LDA predicts that Zn2In (Pmmn) has a DOS near E_F (about ±0.2 eV) of 0.342 states/eV per atom.

MS-B86bl predicts that monoclinic C₃Pb₂Si₃ (Pm, #6) has a DOS near E_F (about ±0.2 eV) of 0.272 states/eV per atom.